DFT results

We ran DFT (r2SCAN) on chalcopyrite AgGaSe2 and found that its a-axis lattice thermal conductivity at 300 K (r2SCAN, phonon BTE) is 0.85 W/mK, its phonon thermal conductivity along b at 300 K from r²SCAN Boltzmann transport calculations is 0.85 W/mK, its r2SCAN BTE lattice thermal conductivity along c at 300 K is 0.74 W/mK, its Λ50 at 300 K (phonon BTE, r2SCAN) is 8.1 nm, its isotopically pure average lattice thermal conductivity at 300 K (r2SCAN, BTE) is 0.82 W/mK and its four-phonon contribution to the total scattering rate of heat-carrying phonons at 300 K (BTE, r2SCAN) is 34.8 %. In experiments on it, the thermal conductivity is 1.1 W/(m K) (single crystal, in the basal plane) and the thermal conductivity is 1 W/(m K) (single crystal, along c).
When Al8BiAs7 (F-43m) is calculated with DFT (r2SCAN), the a-axis lattice thermal conductivity at 300 K (r2SCAN, phonon BTE) is 37.71 W/mK, the phonon thermal conductivity along b at 300 K from r²SCAN Boltzmann transport calculations is 37.71 W/mK, the r2SCAN BTE lattice thermal conductivity along c at 300 K is 37.71 W/mK, the Λ50 at 300 K (phonon BTE, r2SCAN) is 202.3 nm, the isotopically pure average lattice thermal conductivity at 300 K (r2SCAN, BTE) is 37.71 W/mK and the four-phonon contribution to the total scattering rate of heat-carrying phonons at 300 K (BTE, r2SCAN) is 14.0 %.
We ran r²SCAN+rVV10 on Mg2In2Te5 (P-3m1) and found that its a-axis lattice thermal conductivity at 300 K (r2SCAN, phonon BTE) is 2.20 W/mK, its phonon thermal conductivity along b at 300 K from r²SCAN Boltzmann transport calculations is 2.20 W/mK, its r2SCAN BTE lattice thermal conductivity along c at 300 K is 0.62 W/mK, its Λ50 at 300 K (phonon BTE, r2SCAN) is 20.0 nm, its isotopically pure average lattice thermal conductivity at 300 K (r2SCAN, BTE) is 1.68 W/mK and its four-phonon contribution to the total scattering rate of heat-carrying phonons at 300 K (BTE, r2SCAN) is 15.7 %.
When ordered Mg0.2Zn0.8S (P3m1) is calculated with r²SCAN+rVV10, the a-axis lattice thermal conductivity at 300 K (r2SCAN, phonon BTE) is 23.91 W/mK, the phonon thermal conductivity along b at 300 K from r²SCAN Boltzmann transport calculations is 23.91 W/mK, the r2SCAN BTE lattice thermal conductivity along c at 300 K is 12.68 W/mK, the Λ50 at 300 K (phonon BTE, r2SCAN) is 230.9 nm, the isotopically pure average lattice thermal conductivity at 300 K (r2SCAN, BTE) is 21.34 W/mK and the four-phonon contribution to the total scattering rate of heat-carrying phonons at 300 K (BTE, r2SCAN) is 13.7 %.
We ran r²SCAN+rVV10 on Mg2Al2Se5 (P-3m1) and found that its a-axis lattice thermal conductivity at 300 K (r2SCAN, phonon BTE) is 8.35 W/mK, its phonon thermal conductivity along b at 300 K from r²SCAN Boltzmann transport calculations is 8.35 W/mK, its r2SCAN BTE lattice thermal conductivity along c at 300 K is 1.07 W/mK, its Λ50 at 300 K (phonon BTE, r2SCAN) is 29.2 nm, its isotopically pure average lattice thermal conductivity at 300 K (r2SCAN, BTE) is 6.15 W/mK and its four-phonon contribution to the total scattering rate of heat-carrying phonons at 300 K (BTE, r2SCAN) is 7.7 %.
When Mg2InAsN4 (Pmn21) is calculated with DFT (r2SCAN), the a-axis lattice thermal conductivity at 300 K (r2SCAN, phonon BTE) is 40.03 W/mK, the phonon thermal conductivity along b at 300 K from r²SCAN Boltzmann transport calculations is 30.63 W/mK, the r2SCAN BTE lattice thermal conductivity along c at 300 K is 40.35 W/mK, the Λ50 at 300 K (phonon BTE, r2SCAN) is 432.1 nm, the isotopically pure average lattice thermal conductivity at 300 K (r2SCAN, BTE) is 37.56 W/mK and the four-phonon contribution to the total scattering rate of heat-carrying phonons at 300 K (BTE, r2SCAN) is 2.3 %.
We ran r²SCAN+rVV10 on In2AlSb3 (I-4m2) and found that its a-axis lattice thermal conductivity at 300 K (r2SCAN, phonon BTE) is 13.62 W/mK, its phonon thermal conductivity along b at 300 K from r²SCAN Boltzmann transport calculations is 13.62 W/mK, its r2SCAN BTE lattice thermal conductivity along c at 300 K is 8.02 W/mK, its Λ50 at 300 K (phonon BTE, r2SCAN) is 237.1 nm, its isotopically pure average lattice thermal conductivity at 300 K (r2SCAN, BTE) is 11.82 W/mK and its 4-phonon to total scattering rate ratio τ_4ph⁻¹/τ_tot⁻¹ for heat-carrying modes at 300 K (r2SCAN with dispersion correction) is 20.2 %.
We ran DFT (r2SCAN) on Ca2InTaO6 (P21/c) and found that its a-axis lattice thermal conductivity at 300 K (r2SCAN, phonon BTE) is 4.97 W/mK, its phonon thermal conductivity along b at 300 K from r²SCAN Boltzmann transport calculations is 4.71 W/mK, its r2SCAN BTE lattice thermal conductivity along c at 300 K is 5.28 W/mK, its Λ50 at 300 K (phonon BTE, r2SCAN) is 36.5 nm, its isotopically pure average lattice thermal conductivity at 300 K (r2SCAN, BTE) is 5.01 W/mK and its four-phonon contribution to the total scattering rate of heat-carrying phonons at 300 K (BTE, r2SCAN) is 9.8 %.